Calculated properties

With RPBE, we obtain for a Ge2O≡Si• center near the interface of HfO2/SiO2 with Si0.75Ge0.25(001) coherently strained to Si (0.4 Å into the Si0.75Ge0.25 from interface 4, the lower (001) face of Si0.75Ge0.25 against SiO2, total charge 0, reaction: Si• + HF → Si-F + H) (remark: one path at one site in one model; the released atom ends up bonded, not free; an end point may not be fully relaxed; more than one step, with one saddle converged; the path dips below its start; not checked against measurements) an activation energy of the forward reaction of 1.18 eV.
Calculations on Ca on Ga's site next to Si on Ga's site in β-Ga2O3 [C2/m] (charge 0, at a 6-fold site of Ga and a 4-fold site of Ga, C1 symmetry, local vibrational mode: the highest of 4, mainly a stretch of O-Si) with RPBE at r²SCAN's lattice (remark: its lab check passed, but had no case like this) yield a harmonic frequency ω of 967 cm-1.
With rev-vdW-DF2, we obtain for the reaction HfCp2Cl2* → HfCpCl2* + (Cp)* on Hf/N-terminated HfN(100) (remark: DFT didn't follow the whole path) a length of the breaking Hf-C bond in the transition state of 2.54 Å, an imaginary frequency of the transition state (magnitude, rigid slab) of 50 cm-1, a net QTAIM charge on the adsorbate in the transition state of -0.72 e and a ZPE correction to Ea,fwd of 0.00 eV.
With r²SCAN-D4/SMD//B3LYP-D4, we obtain for the aqueous cleavage of the Si-O bond of the silicon oxynitride cluster model Si(NH2)3-OSiH3 by HF with H3PO4 (3 more waters included explicitly, 1 mol dm⁻³ etchant with its components already associated, proceeds associatively) (remark: this method missed its lab check) a ΔG of the reactant complex vs. separated reactants (25 °C) of -15.3 kJ/mol, a G(TS1) − G(separated reactants) for Si–F bond formation with H transfer at 25 °C of -10.3 kJ/mol, a G_rel of the 1st intermediate (adduct, T = 25 °C, referenced to separated reactants) of -68.3 kJ/mol, a G(TS2) − G(separated reactants) for H transfer at 25 °C of -69.7 kJ/mol, a Gibbs free energy change from the separated reactants to the second intermediate, an adduct, at 25 °C of -88.6 kJ/mol and a Gibbs energy ΔG at 25 °C of the third intermediate (an adduct) referenced to infinitely separated reactants of -68.8 kJ/mol.
Calculations on an O atom (bonded to 1 Ga and 3 Zn; 3.78 Å from the defect) at an O vacancy holding two H (charge +2; as one H on metal and a hydroxyl; the missing O was bonded to 2 Ga and 1 Zn; nearest metals Ga at 1.9 Å, Ga at 1.9 Å, Ga at 2.9 Å, Zn at 3.0 Å and Zn at 3.3 Å) in a-GaZnO (Ga:Zn = 1:2) with HSE06 on r²SCAN geometries (remark: such values missed their lab check; a learned potential made the glass) yield a ¹⁷O quadrupole coupling constant (C_Q) of 2.89 MHz.
Calculations on a Sn atom occupying a Zn lattice site (SnZn) in sphalerite (zinc sulphide) (charge +2, atom: Sn with 4 S at 2.42 Å, part of the defect) with r²SCAN ΔSCF (remark: such values missed their lab check, which had only other elements) yield a ΔEB(Sn 3d) relative to Sn_Zn (q = 0) of 2.41 eV, an initial-state component of the Sn 3d XPS chemical shift, referenced to tin substituting for zinc in the 0 charge state of 2.56 eV and a Sn 3d XPS shift due to final-state effects (referenced to tin substituting for zinc in the 0 charge state) of -0.15 eV.
With rev-vdW-DF2 on r²SCAN+rVV10 geometries, we obtain for one NO molecule on free-standing graphene with a six-atom hole (one ring) whose 6 rim atoms are replaced by O (remark: r2SCAN+rVV10 missed its lab check on the few such cases measured; partly strain, at r2SCAN+rVV10's lattice constant) a potential energy at the permeation saddle point relative to infinite gas–sheet separation of 0.024 eV and a barrier to pass through the sheet from its deepest physisorption well of 0.217 eV.
With BEEF-vdW on rev-vdW-DF2 geometries, we obtain for an ordered monolayer of the carboxylic acid C11H5F17O2 (R-COOH → RCOO* + ½ H2, R = 1H,1H,2H,2H-perfluorodecyl) on clean Ir(111) single-crystal surface (3.14 molecules/nm², 2 per cell) (remark: this kind of calculation missed its lab check; such changes were mostly too negative) a work function change upon coating of 0.20 eV.
Calculations on an F atom (bonded to C; 3.6 Å above the adsorbate-free surface's top heavy atom; one of 3 alike) of intact adsorbed hexafluoroacetylacetone (enol) on bare, unpassivated (110) GaAs (coverage 0.74 × 10¹⁴ cm⁻²) with r²SCAN+rVV10 yield a r(F-C) of 1.34 Å.
Calculations on an Au atom occupying an In lattice site (AuIn) in InAl7N8 [Cm] (atomically ordered alloy) with DD-RSH-CAM (remark: spin-orbit coupling matters here, and is left out; less sure for a partly filled d or f shell) yield a (0/+) donor level above the valence band of 1.77 eV, a (0/+) donor level below the conduction band of 3.44 eV, a (-/0) acceptor level above the valence band of 2.53 eV, a (-/0) acceptor level below the conduction band of 2.69 eV, a (2-/-) double acceptor level above the valence band of 3.17 eV and a (2-/-) double acceptor level below the conduction band of 2.05 eV.
Calculations on a F atom occupying an O lattice site neighboring a Zn atom occupying a Sn lattice site (FO–ZnSn) in rutile stannic oxide [P42/mnm] (charge-state-specific ground-state geometry) with DD-r²SCAN (remark: not checked against measurements) yield a lowest principal elastic dipole moment at charge -1 and EF = Ev (positive sign: defect expands the lattice) of -0.5 eV, an elastic dipole P_mid (intermediate eigenvalue, positive for outward expansion of the crystal), charge -1, EF = VBM of 1.0 eV and a maximum eigenvalue of the elastic dipole tensor Pij for q = -1 and EF = E_VBM (positive = expansive) of 5.5 eV.
With r²SCAN, we obtain for a C atom occupying an O lattice site neighboring a missing O atom (CO–VO) in α-quartz silicon dioxide (spin-polarized, total moment 0 μB at charge state +2 and 1 μB at charge state +1) (remark: an unsure charge correction; such values missed their lab check) a PL band width W(0 K) for electron capture by the +2 state of 0.64 eV.
With HSE, we obtain for interstitial H near the interface of SiO2 on relaxed Si0.75Ge0.25(001) (d = 8.6 Å from interface 1 into Si0.75Ge0.25, q = +1: 2 Si neighbours, q = -1: 1 Si neighbours) (remark: one site in one model; its depth differs with its charge; this method missed its lab check) an effective correlation energy U for defect charge q = 0 of -0.47 eV.
Calculations on a C atom (bonded to 3 H and C; one of 2 alike) of intact adsorbed ZnEt2 on β-Si3N4(10-10) with 4.5 NH2 and 4.5 NH per nm² (coverage 0.76 per nm²) with r²SCAN on r²SCAN+rVV10 geometries yield a C Bader charge (ground state) of 0.12 e, a q_Bader(C) with the core hole (hole charge included) of -1.08 e, an adsorbate Bader electron gain in the core-hole state (overstates charge transfer) of 0.10 and a range of initial-state C 1s core-level shifts among like atoms (max − min) of 0.27 eV.
Calculations on the reaction O-InMe2* → O-In(CH2)* + CH4 (hydrogen transfer between ligands; following O-H* + InMe3 → O-InMe2* + CH4; the grafted In is bonded to one O and one OH of the surface) on bixbyite In2O3(111) ALD starting surface with 3.4 bridging hydroxyls (OH) per nm² (surface cell area 1.78 nm²) with rev-vdW-DF2//r²SCAN+rVV10 (remark: not checked against measurements; charge probably enters the slab's conduction band, so it's sensitive to the k-mesh and method) yield an energy change of reaction, final state = separated products of 1.45 eV, a reaction energy with products still adsorbed of 1.33 eV and an E_des of the gaseous product of 0.12 eV.
With HSE, we obtain for hydrogen interstitial defect in amorphous Ga-Sn-Zn oxide of metal composition Ga:Sn:Zn = 1:2:4 (12 potential electron traps sampled, Fermi level at the conduction band bottom) (remark: a learned potential made the glass; not checked against measurements) a fraction of sites with stable charge state +1 of 92 % and a fraction of sites with stable charge state -1 of 8 %.